When orthorhombic NbPd3Te3 in Pnma is calculated with r2SCAN+rVV10, the volume is 21.5 A^3/atom.

We ran HSE06+D3 on monoclinic MnTe2Ti in P21/c and found that its volume is 24.5 A^3/atom.